Simulation summary

Formula, Space group, System, Theory, Remark, Result
Na3Ca3AlSb4, "P6_3mc, no. 186", "neutral H_i, supercell of 44 atoms", LDA, doubtful, net spin magnetisation per cell 0.001 μ_B; maximum local spin moment 0.000 μ_B
Mg2GeSiN4, Pmn21, "In substituting for Si, 1 in 4", r2SCAN, -, net spin magnetisation per cell 1 μ_B; maximum local spin moment 0.187 μ_B
CaAu4Al8Si, "P4mm, no. 99", "neutral V_Au (site 1 of 4), 28-atom cell, chemical potentials of the pure elements", PBEsol, -, formation energy 2.74 eV
CaSb, "P6_3/mmc, no. 194", "neutral Ca_Sb, supercell of 32 atoms", revTPSS, -, theoretical gap between the highest occupied and lowest unoccupied levels 0.000 eV
La6PtSe5, "C2/m, no. 12", "neutral O_i, supercell of 36 atoms", GAM, -, density of states N(E) averaged over approximately E_F ± 0.4 eV 1.149 states/eV per atom
AlB2-type TiB2, P6/mmm, -, PBEsol+DMFT, -, long-time d-shell moment in the paramagnet (maximum over sites) 0.000 μ_B; largest instantaneous d-shell magnetic moment 1.556 μ_B
ordered Sn0.125Ge0.875, "Imm2, no. 44", "Al_Ge (site 7 of 7), 1 in every 28 substituted", r2SCAN, -, "cell parameter a 4.074 Å; lattice constant b 26.96 Å; c-axis length 7.078 Å; doped-site bond distance d_avg, averaged over the 4 nearest neighbours 2.473 Å; ΔV_atom/V_atom 0.025 %"
BaAgBi, "P-6m2, no. 187", -, OFR2, doubtful, density of states N(E) averaged over approximately E_F ± 0.4 eV 0.212 states/eV per atom
ZrSe2, "P6_3mc, no. 186", -, LDA (VWN), -, conduction-band effective mass 0.53 mₑ
Co3PtNi3, P63/m, -, MACE-MPA-0 (machine-learned potential), -, bulk modulus K 218 GPa
ScHfIrCu, "F-43m, no. 216", "Ti_Hf, 1 in every 8 substituted", HSEsol, -, density of states N(E) averaged over approximately E_F ± 0.4 eV 0.503 states/eV per atom
Ba4SrPbCa2Se6S2, "P1, no. 1", -, SCAN0, doubtful: it includes the strain energy of another functional's geometry, Ba2SrCaSe3S–Ba2PbCaSe3S mixing energy (P1 endmembers as reference) 0.442 meV/atom